Relaxed structures from a DFT study of Au on In's site in InAl7N8 (Cm)

They can include metastable forms and reference structures, such as a clean host or a free molecule. Learned potentials proposed many of the starting structures, and made any amorphous part.

A periodic cell (Al28AuIn3N32, charge -2), relaxed in HSE06 with forces of up to 0.11 eV/Å left:
64
Lattice="-5.0701 6.3149 5.4776 5.0701 6.3149 -5.4776 -5.1002 6.3149 -5.4806" pbc="T T T"
Al -0.035 11.051 -8.231
N -0.725 9.475 -7.424
Al -2.611 9.473 -7.305
Al -2.5 12.631 -7.296
N -0.584 12.629 -7.27
Al -2.611 15.786 -7.305
In 0.016 9.471 -5.483
N 2.113 9.466 -5.478
In -5.069 12.63 -5.481
N -2.963 12.629 -5.46
N -2.726 6.315 -5.434
Al -0.108 6.315 -5.431
N 1.859 6.314 -5.449
Al -5.115 9.402 -5.435
N -3.148 9.474 -5.446
Al -0.026 12.63 -5.422
N -3.149 15.786 -5.446
Al -5.116 15.857 -5.435
Al -2.539 7.892 -4.512
Al 2.576 7.864 -4.538
N -5.737 10.937 -4.492
Al -2.529 11.048 -4.511
N -0.648 11.146 -4.466
Al -2.529 14.211 -4.512
N -5.737 14.322 -4.492
N -0.644 7.817 -4.437
N -5.773 8.02 -4.433
N -5.773 17.24 -4.433
Al -5.106 7.893 -2.754
N -3.178 4.719 -2.7
Al 0 4.747 -2.708
N 1.909 4.762 -2.699
N -3.179 7.91 -2.7
Al -0.001 7.883 -2.708
N 1.908 7.869 -2.7
Al -5.115 11.023 -2.738
N -3.209 11.015 -2.719
Al -0.018 11.096 -2.676
Al -5.114 14.237 -2.738
N -3.208 14.244 -2.72
N -0.844 12.63 -2.091
N -0.706 6.315 -1.949
N -5.796 9.469 -1.946
N -5.655 12.63 -1.851
Al -2.496 3.154 -1.825
N -0.578 3.161 -1.813
Al -2.599 6.315 -1.826
Al -2.496 9.476 -1.825
N -0.578 9.469 -1.813
Al -7.61 12.629 -1.803
Al -2.65 12.63 -1.813
Au -9.932 12.63 -0.246
N -3.136 6.315 0.031
In -5.054 9.473 -0.005
N -2.957 9.479 -0.001
Al -2.494 11.08 0.94
Al -2.514 4.72 0.951
N -5.718 7.798 1.012
Al -2.514 7.91 0.95
Al -7.609 11.053 0.966
N -5.714 11.128 1.041
N -3.154 4.745 2.747
N -3.153 7.885 2.748
Al -5.087 7.848 2.802

A periodic cell (Al28AuIn3N32, charge +4), relaxed in HSE06 with forces of up to 0.52 eV/Å left:
64
Lattice="-5.0701 6.3149 5.4776 5.0701 6.3149 -5.4776 -5.1002 6.3149 -5.4806" pbc="T T T"
Al -0.052 11.076 -8.212
N -0.751 9.52 -7.46
Al -2.607 9.518 -7.299
Al -2.54 12.63 -7.306
N -0.62 12.63 -7.292
Al -2.607 15.743 -7.299
N -3.17 9.482 -5.458
In -0.058 9.499 -5.52
N 2.031 9.486 -5.496
In -5.07 12.63 -5.507
N -2.971 12.63 -5.472
N -3.17 15.778 -5.458
Al -0.108 6.315 -5.376
N 1.925 6.315 -5.408
Al -0.033 12.63 -5.431
N -0.719 7.8 -4.482
Al 2.429 7.987 -4.48
N -5.854 8.089 -4.478
N -5.761 10.943 -4.517
Al -2.555 11.084 -4.509
Al -2.556 14.176 -4.509
N -5.761 14.317 -4.517
N -5.854 17.171 -4.478
Al -2.556 8.033 -4.446
N -0.669 11.186 -4.391
Al 0.15 10.794 -2.828
Al -5.133 10.931 -2.797
Al -5.133 14.33 -2.797
N -3.219 4.718 -2.724
Al -0.06 4.791 -2.714
N 1.84 4.752 -2.7
Al -0.06 7.84 -2.714
Al -5.122 7.869 -2.735
N -3.219 7.912 -2.724
N 1.84 7.879 -2.7
N -3.219 11.022 -2.72
N -3.219 14.239 -2.72
Al -7.455 12.63 -2.065
N -0.759 6.315 -1.951
N -5.821 9.426 -1.982
Al -2.534 3.147 -1.82
N -0.604 3.171 -1.823
Al -2.636 6.315 -1.833
Al -2.534 9.484 -1.82
N -0.604 9.46 -1.823
N -5.517 12.63 -1.823
Al -3.281 12.63 -1.817
N -9.187 12.63 -0.704
N -8.085 12.63 -0.126
Al -0.015 3.174 0
N -3.171 6.315 0.009
In -5.128 9.447 -0.043
N -3.039 9.46 -0.019
Al -0.015 9.456 0
Au -0.73 12.63 -0.017
Al -2.523 4.736 0.865
Al -2.523 7.895 0.865
Al -7.626 10.912 1.032
Al -2.641 10.958 0.998
N -5.789 11.146 0.996
N -5.739 7.76 1.087
Al -4.92 8.152 2.65
N -3.094 4.728 2.717
N -3.094 7.903 2.717

A periodic cell (Al28AuIn3N32, charge +3, net moment 1 μB), relaxed in DD-RSH-CAM:
64
Lattice="-5.0701 6.3149 5.4776 5.0701 6.3149 -5.4776 -5.1002 6.3149 -5.4806" pbc="T T T"
Al 0.023 11.073 -8.12
N -0.724 9.508 -7.464
Al -2.606 9.493 -7.319
Al -2.52 12.634 -7.293
N -0.59 12.634 -7.268
Al -2.606 15.775 -7.319
Al -0.057 6.319 -5.453
N 1.935 6.319 -5.459
Al -5.054 9.52 -5.514
N -3.149 9.488 -5.46
In -0.018 9.477 -5.491
N 2.108 9.451 -5.456
In -5.089 12.634 -5.475
N -2.985 12.634 -5.47
Al -5.054 15.748 -5.514
N -3.149 15.78 -5.459
N -3.121 6.319 -5.438
N -0.71 7.779 -4.489
Al 2.464 7.887 -4.515
N -5.705 7.964 -4.463
Al -2.571 7.966 -4.473
N -5.747 10.902 -4.475
Al -2.542 11.077 -4.518
Al -2.541 14.191 -4.518
N -5.747 14.366 -4.475
N -5.705 17.304 -4.463
N -0.661 11.167 -4.446
N -3.169 4.716 -2.687
Al -0.032 4.778 -2.734
N 1.897 4.766 -2.724
N -3.169 7.922 -2.687
Al -0.032 7.86 -2.734
N 1.897 7.873 -2.724
Al -5.108 11.018 -2.728
N -3.19 11.043 -2.709
Al 0.03 11.001 -2.745
Al -5.108 14.25 -2.728
N -3.19 14.225 -2.71
Al -5.047 7.88 -2.643
N -5.794 9.446 -1.986
N -0.711 12.634 -2.002
N -0.706 6.319 -1.948
Al -7.613 12.634 -1.901
Al -2.496 3.144 -1.81
N -0.573 3.169 -1.823
Al -2.58 6.319 -1.807
Al -2.496 9.494 -1.81
N -0.573 9.469 -1.823
N -5.703 12.634 -1.817
Al -2.681 12.634 -1.841
N -3.134 6.319 0.039
In -5.088 9.476 -0.013
N -2.962 9.502 0.021
Au -0.066 12.634 -0.009
Al -5.086 6.319 0.067
Al -2.529 4.727 0.945
Al -2.529 7.911 0.945
N -5.731 7.786 1.032
Al -7.641 10.987 1.004
Al -2.606 11.066 0.963
N -5.78 11.175 0.989
Al -5.04 7.952 2.732
N -3.157 4.744 2.762
N -3.157 7.895 2.762

A periodic cell (Al28AuIn3N32, charge +2, net moment 2 μB), relaxed in DD-RSH-CAM with forces of up to 0.16 eV/Å left:
64
Lattice="-5.0701 6.3149 5.4776 5.0701 6.3149 -5.4776 -5.1002 6.3149 -5.4806" pbc="T T T"
Al -0.003 11.051 -8.153
N -0.725 9.487 -7.448
Al -2.61 9.486 -7.316
Al -2.519 12.628 -7.302
N -0.592 12.628 -7.28
Al -2.609 15.774 -7.315
N -3.098 6.334 -5.45
Al -0.046 6.316 -5.451
N 1.939 6.315 -5.454
Al -5.073 9.516 -5.492
N -3.152 9.493 -5.459
In -0.013 9.474 -5.487
N 2.109 9.452 -5.46
In -5.087 12.63 -5.484
N -2.979 12.631 -5.475
Al -5.081 15.747 -5.491
N -3.156 15.774 -5.459
Al -0.022 12.63 -5.418
N -0.705 7.776 -4.488
Al 2.499 7.889 -4.52
N -5.697 8.027 -4.459
Al -2.572 7.959 -4.487
N -5.746 10.925 -4.475
Al -2.539 11.072 -4.52
Al -2.541 14.19 -4.52
N -5.749 14.332 -4.474
N -5.736 17.211 -4.454
N -0.659 11.163 -4.446
N -3.18 4.711 -2.696
Al -0.032 4.769 -2.738
N 1.894 4.758 -2.728
Al -5.063 7.888 -2.666
N -3.175 7.918 -2.695
Al -0.031 7.858 -2.737
N 1.9 7.871 -2.729
Al -5.111 11.02 -2.73
N -3.188 11.041 -2.71
Al 0.02 11.007 -2.731
Al -5.111 14.237 -2.73
N -3.187 14.216 -2.709
N -0.711 6.313 -1.957
N -5.796 9.452 -1.975
N -0.698 12.622 -2.001
Al -7.61 12.634 -1.889
Al -2.498 3.144 -1.815
N -0.577 3.166 -1.824
Al -2.591 6.314 -1.816
Al -2.5 9.483 -1.814
N -0.577 9.457 -1.824
N -5.7 12.629 -1.812
Al -2.656 12.626 -1.832
Au -0.017 0.035 -0.002
N -3.141 6.313 0.032
In -5.09 9.473 -0.01
N -2.973 9.487 0.014
Al -2.524 4.728 0.945
Al -2.528 7.902 0.943
N -5.732 7.783 1.029
Al -7.651 10.995 0.991
Al -2.57 11.049 0.955
N -5.785 11.173 0.988
Al -5.052 7.927 2.745
N -3.159 4.742 2.763
N -3.161 7.888 2.76

A periodic cell (Al28AuIn3N32, charge +1, net moment 3 μB), relaxed in DD-RSH-CAM:
64
Lattice="-5.0701 6.3149 5.4776 5.0701 6.3149 -5.4776 -5.1002 6.3149 -5.4806" pbc="T T T"
Al -0.012 11.052 -8.174
N -0.729 9.486 -7.448
Al -2.614 9.481 -7.314
Al -2.52 12.63 -7.301
N -0.594 12.63 -7.282
Al -2.614 15.778 -7.314
N -2.94 6.315 -5.467
N 1.901 6.315 -5.452
Al -5.093 9.486 -5.474
N -3.158 9.48 -5.456
In -0.013 9.478 -5.487
N 2.098 9.463 -5.469
In -5.091 12.63 -5.482
N -2.982 12.63 -5.471
Al -5.093 15.773 -5.474
N -3.157 15.78 -5.456
Al -0.053 6.315 -5.446
Al -0.028 12.63 -5.422
N -0.68 7.787 -4.475
Al -2.552 7.923 -4.507
Al 2.501 7.884 -4.529
N -5.762 8.029 -4.454
N -5.75 10.926 -4.476
Al -2.545 11.063 -4.519
Al -2.545 14.196 -4.519
N -5.75 14.333 -4.476
N -5.762 17.231 -4.454
N -0.665 11.164 -4.449
N -3.182 4.717 -2.708
Al -0.024 4.763 -2.729
N 1.896 4.758 -2.719
Al -5.083 7.892 -2.697
N -3.182 7.913 -2.708
Al -0.024 7.867 -2.729
N 1.896 7.872 -2.719
Al -5.107 11.023 -2.731
N -3.19 11.035 -2.711
Al 0.004 11.036 -2.719
Al -5.107 14.236 -2.731
N -3.19 14.224 -2.711
N -0.714 6.315 -1.956
N -5.799 9.459 -1.97
N -0.735 12.63 -1.99
Al -7.589 12.63 -1.862
Al -2.503 3.152 -1.82
N -0.58 3.164 -1.819
Al -2.597 6.315 -1.823
Al -2.503 9.477 -1.82
N -0.58 9.465 -1.819
N -5.675 12.63 -1.825
Al -2.654 12.63 -1.819
N -3.144 6.315 0.03
In -5.083 9.466 -0.009
N -2.972 9.481 0.009
Au -10.14 12.63 -0.018
Al -2.529 4.727 0.948
Al -2.529 7.903 0.948
Al -2.569 11.06 0.949
N -5.735 7.781 1.029
Al -7.622 11.022 0.97
N -5.75 11.158 1.003
N -3.164 4.748 2.763
Al -5.066 7.909 2.758
N -3.164 7.882 2.762

A periodic cell (Al28AuIn3N32, net moment 2 μB), relaxed in DD-RSH-CAM:
64
Lattice="-5.0701 6.3149 5.4776 5.0701 6.3149 -5.4776 -5.1002 6.3149 -5.4806" pbc="T T T"
Al -0.012 11.056 -8.175
N -0.732 9.482 -7.442
Al -2.619 9.475 -7.309
Al -2.514 12.63 -7.295
N -0.594 12.63 -7.272
Al -2.619 15.784 -7.309
N 1.9 6.315 -5.457
Al -5.1 9.455 -5.461
N -3.161 9.472 -5.451
In 0.001 9.457 -5.491
N 2.114 9.455 -5.463
In -5.088 12.63 -5.475
N -2.98 12.63 -5.465
Al -5.1 15.804 -5.461
N -3.161 15.787 -5.452
N -2.944 6.315 -5.436
Al -0.054 6.315 -5.439
Al -0.033 12.63 -5.425
N -0.681 7.784 -4.465
Al -2.564 7.904 -4.5
Al 2.536 7.872 -4.524
N -5.75 10.923 -4.478
Al -2.538 11.054 -4.52
N -0.659 11.141 -4.485
Al -2.538 14.205 -4.52
N -5.75 14.336 -4.478
N -5.74 8.006 -4.426
N -5.74 17.253 -4.425
N -3.177 4.716 -2.69
Al -0.022 4.757 -2.724
N 1.899 4.759 -2.713
Al -5.083 7.889 -2.698
N -3.177 7.914 -2.69
Al -0.022 7.873 -2.724
N 1.899 7.871 -2.713
Al -5.114 11.022 -2.731
N -3.202 11.027 -2.717
Al -0.021 11.07 -2.731
Al -5.114 14.237 -2.731
N -3.202 14.233 -2.717
N -0.775 12.63 -2.091
N -5.802 9.462 -1.965
N -0.708 6.315 -1.95
Al -2.498 3.148 -1.817
N -0.579 3.157 -1.82
Al -2.593 6.315 -1.815
Al -2.498 9.482 -1.817
N -0.579 9.473 -1.82
Al -7.613 12.63 -1.831
N -5.686 12.63 -1.822
Al -2.621 12.63 -1.842
Au -0.005 12.629 -0.125
N -3.142 6.315 0.036
In -5.069 9.487 -0.013
N -2.956 9.49 0.015
Al -2.529 4.725 0.954
N -5.729 7.804 0.993
Al -2.529 7.905 0.954
Al -7.634 11.04 0.978
Al -2.534 11.073 0.954
N -5.751 11.16 1.013
Al -5.091 7.875 2.746
N -3.171 4.75 2.762
N -3.171 7.881 2.762

A periodic cell (Al28AuIn3N32, charge -1, net moment 1 μB), relaxed in DD-RSH-CAM:
64
Lattice="-5.0701 6.3149 5.4776 5.0701 6.3149 -5.4776 -5.1002 6.3149 -5.4806" pbc="T T T"
Al -0.034 11.058 -8.206
N -0.732 9.479 -7.441
Al -2.621 9.471 -7.311
Al -2.519 12.63 -7.293
N -0.6 12.63 -7.268
Al -2.621 15.788 -7.311
Au -4.965 6.315 -5.469
N 1.848 6.315 -5.457
Al -5.12 9.424 -5.451
N -3.165 9.467 -5.451
In -0.001 9.472 -5.49
N 2.104 9.463 -5.476
In -5.094 12.63 -5.477
N -2.985 12.63 -5.46
Al -5.12 15.836 -5.451
N -3.165 15.792 -5.451
Al -0.116 6.315 -5.447
Al -0.036 12.63 -5.422
Al -2.542 7.878 -4.528
Al 2.515 7.861 -4.534
N -5.748 10.92 -4.485
Al -2.54 11.05 -4.516
N -0.662 11.149 -4.472
Al -2.541 14.209 -4.516
N -5.748 14.339 -4.485
N -0.656 7.809 -4.448
N -5.804 8.003 -4.427
N -5.805 17.256 -4.426
N -3.185 4.72 -2.711
Al -0.018 4.749 -2.715
N 1.891 4.76 -2.7
Al -5.104 7.886 -2.728
N -3.185 7.91 -2.711
Al -0.018 7.881 -2.715
N 1.891 7.87 -2.7
Al -5.103 11.022 -2.738
N -3.197 11.022 -2.719
Al -0.028 11.095 -2.703
Al -5.103 14.237 -2.738
N -3.197 14.237 -2.719
N -0.717 6.315 -1.952
N -5.802 9.466 -1.963
N -0.773 12.63 -2.034
N -5.657 12.63 -1.866
Al -2.502 3.154 -1.827
N -0.584 3.153 -1.814
Al -2.606 6.315 -1.83
Al -2.502 9.476 -1.827
N -0.584 9.476 -1.814
Al -7.587 12.63 -1.839
Al -2.605 12.63 -1.815
N -3.144 6.315 0.029
In -5.071 9.473 -0.012
N -2.966 9.482 0.001
N -7.84 12.63 -0.015
Al -2.529 4.72 0.949
Al -2.529 7.91 0.949
Al -7.612 11.067 0.95
Al -2.555 11.083 0.944
N -5.732 7.796 1.005
N -5.726 11.136 1.03
N -3.169 4.748 2.75
N -3.169 7.882 2.75
Al -5.098 7.849 2.775

A periodic cell (Al28AuIn3N32, charge -2), relaxed in DD-RSH-CAM with forces of up to 0.12 eV/Å left:
64
Lattice="-5.0701 6.3149 5.4776 5.0701 6.3149 -5.4776 -5.1002 6.3149 -5.4806" pbc="T T T"
Al -0.037 11.05 -8.231
N -0.723 9.472 -7.424
Al -2.608 9.474 -7.305
Al -2.499 12.63 -7.294
N -0.585 12.63 -7.269
Al -2.608 15.786 -7.305
In 0.014 9.469 -5.482
N 2.113 9.465 -5.477
In -5.073 12.63 -5.482
N -2.964 12.63 -5.458
N -2.725 6.315 -5.444
Al -0.113 6.315 -5.432
N 1.856 6.315 -5.449
Al -5.117 9.404 -5.431
N -3.147 9.477 -5.446
Al -0.027 12.63 -5.421
N -3.147 15.782 -5.446
Al -5.117 15.855 -5.431
Al -2.542 7.885 -4.517
Al 2.577 7.865 -4.536
N -5.736 10.938 -4.49
Al -2.525 11.051 -4.51
N -0.646 11.146 -4.468
Al -2.525 14.209 -4.51
N -5.736 14.321 -4.49
N -0.647 7.814 -4.436
N -5.78 8.036 -4.424
N -5.779 17.223 -4.424
Al -5.107 7.895 -2.754
N -3.178 4.719 -2.702
Al -0.003 4.747 -2.711
N 1.906 4.761 -2.696
N -3.178 7.911 -2.702
Al -0.003 7.883 -2.711
N 1.906 7.869 -2.696
Al -5.111 11.022 -2.739
N -3.205 11.016 -2.718
Al -0.019 11.097 -2.681
Al -5.111 14.238 -2.739
N -3.205 14.244 -2.718
N -0.837 12.63 -2.103
N -0.707 6.315 -1.952
N -5.794 9.472 -1.947
N -5.654 12.63 -1.856
Al -2.495 3.156 -1.823
N -0.577 3.161 -1.813
Al -2.6 6.315 -1.828
Al -2.495 9.474 -1.823
N -0.578 9.469 -1.813
Al -7.605 12.63 -1.806
Al -2.638 12.63 -1.812
Au -9.95 12.63 -0.228
N -3.135 6.315 0.03
In -5.056 9.476 -0.005
N -2.957 9.479 0
Al -2.511 4.719 0.949
Al -2.511 7.911 0.95
Al -2.493 11.08 0.942
N -5.716 7.799 1.01
Al -7.612 11.059 0.961
N -5.718 11.131 1.041
N -3.154 4.744 2.746
N -3.154 7.886 2.746
Al -5.089 7.848 2.796

A periodic cell (Al28AuIn3N32, charge +4), relaxed in DD-RSH-CAM with forces of up to 0.17 eV/Å left:
64
Lattice="-5.0701 6.3149 5.4776 5.0701 6.3149 -5.4776 -5.1002 6.3149 -5.4806" pbc="T T T"
Al -0.058 11.073 -8.216
N -0.752 9.518 -7.459
Al -2.604 9.517 -7.302
Al 2.535 9.455 -7.294
Al -2.542 12.63 -7.31
N -0.624 12.631 -7.295
Al -2.604 15.744 -7.302
Au 4.362 6.315 -5.454
N -3.171 9.486 -5.459
In -0.057 9.494 -5.523
N 2.032 9.483 -5.497
N -2.97 12.631 -5.477
N -3.172 15.774 -5.459
Al -0.11 6.316 -5.366
N 1.922 6.315 -5.412
Al -0.035 12.629 -5.432
N -0.725 7.798 -4.477
Al 2.441 7.986 -4.483
N -5.848 8.112 -4.471
N -5.766 10.949 -4.517
Al -2.556 11.092 -4.51
Al -2.555 14.169 -4.51
N -5.765 14.311 -4.517
N -5.847 17.148 -4.47
Al -2.547 8.066 -4.425
N -0.672 11.184 -4.395
Al 0.147 10.782 -2.839
Al -5.134 10.923 -2.802
Al -5.134 14.337 -2.802
N -3.222 4.716 -2.72
N 1.842 4.748 -2.704
Al -0.056 4.796 -2.714
Al -0.056 7.834 -2.714
Al -5.128 7.873 -2.739
N -3.221 7.915 -2.719
N 1.843 7.883 -2.703
N -3.225 11.021 -2.723
N -3.225 14.239 -2.724
Al -7.448 12.63 -2.091
N -0.763 6.315 -1.954
N -5.822 9.427 -1.981
N -0.604 3.175 -1.826
Al -2.639 6.315 -1.83
Al -2.535 9.491 -1.815
N -0.605 9.455 -1.827
N -5.512 12.63 -1.819
Al -3.301 12.63 -1.815
N -9.163 12.63 -0.681
N -8.081 12.63 -0.15
Al -0.022 3.178 0.003
N -3.172 6.316 0.012
In 0.028 6.315 -0.03
In -5.127 9.452 -0.046
N -3.038 9.463 -0.019
Al -0.022 9.453 0.003
Al -2.524 4.73 0.861
Al -2.523 7.9 0.861
Al -2.628 10.96 0.995
N -5.795 11.148 1.001
N -5.741 7.76 1.082
Al -7.616 10.879 1.053
Al -4.924 8.163 2.638
N -3.101 4.73 2.715
N -3.101 7.901 2.715
